DFT results

Compound	Symmetry	System	Theory	Theoretical minimum direct energy gap [eV]
Al2LuLaO6	No. 121	under an applied pressure of 1.5 GPa	HSE06+D3(BJ)-ATM	5.374